At the r2SCAN level, langasite-type Ba$_{3}$Ga$_{2}$Ge$_{4}$O$_{14}$ shows a rms displacement at 298 K (O, c) of 0.087 Å and a rms displacement at 298 K (O, perpendicular to c) of 0.093 Å.